Computed values

Within HSE06 on r2SCAN geometries, the 24 Zn atoms in a-InGaZnO4 at a low density of 5.24 g/cm³ (quenched, defect-free, sample ID 7) (remark: such values missed their lab check; a learned potential made the glass) is found to have an absolute zinc-67 quadrupolar coupling C_Q averaged over all zinc atoms of 23.8 MHz and an average absolute ⁶⁷Zn NQCC (C_Q) across the 23 sites bonded to 4 O atoms of 24.5 MHz.